Calculated properties

compound; system; method; Wiberg bond order of the W–O(carboxyl) bond; lowest Wiberg bond order from tungsten to the ligand's amine N; greatest W–amino N bond order (Wiberg) to the ligand; Wiberg bond order, W–oxo (minimum); highest W–oxo Wiberg bond order
aqueous [WO3(C2H4NO2)2]²⁻; "distorted octahedral, singlet, ligand bound by 2 amine N and 1 carboxyl O; ligand, in any protonation state: glycinate"; ωB97M-V/SMD//B3LYP-D4 with no outer waters; 0.33; 0.26; 0.30; 1.43; 1.46